rev-vdW-DF2 run on dissociation of adsorbed MoF6 into adsorbed MoF5 and F on NH-precovered Mo(110) (10.7 NH per nm²), slab area 1.12 × 10⁻¹⁴ cm² per cell (remark: this method missed its lab check on clean surfaces' barriers; DFT didn't follow the whole path; the clean surface's value is doubtful; it binds differently on the clean surface) finished: change in apparent activation energy relative to the clean surface, both measured from the gas phase = 0.20 eV
r2SCAN+rVV10//rev-vdW-DF2 run on reaction Ru(C2H5)Cp(CO)2* + O* → Ru(C2H4)Cp(CO)2* + OH* on Ru(0001) precovered with 5.0 O per nm², slab area 1.59 × 10⁻¹⁴ cm² per cell (remark: the same calculation in rev-vdW-DF2 missed its lab check on clean surfaces' barriers; the clean surface's cell may differ in width) finished: change in apparent activation energy relative to the clean surface, both measured from the gas phase = 1.16 eV